First-principles data

4H-SiC [P63mc], Ag on Si's site, 4H polytype, charge -2, spin 1/2, on the hexagonal site of Si, about C1 symmetry, nucleus: C with 4 Si at 1.87 to 1.90 Å, 2.91 Å from the atom with the most spin | r2SCAN on HSE06 geometries | net spin on the atom (in its Voronoi cell): 0.050 electrons
monoclinic hafnium(IV) oxide, Sr-vacancy pair (Sr_Hf–v_O), charge -1, spin 1/2, on the O site with 3 Hf at a mean 2.08 Å, about C1 symmetry, nucleus: Hf with 6 O at 1.98 to 2.24 Å, 3.56 Å from the atom with the most spin | DD-PBE0 on HSE06 geometries | net spin on the atom (in its Voronoi cell): 0.219 electrons